DFT results

Crystal  Method  Nearest-neighbour distance to Zr at the preferred adsorption site [Å]  Adatom height at the lowest-energy site, relative to the outermost atom of the clean surface [Å]  abs(ms) of the adatom from Hirshfeld partitioning, lowest-energy adsorption site [μ_B]
lone Si ad-atom on Zr(0001)  DFT-PBEsol  2.59  1.53  0.00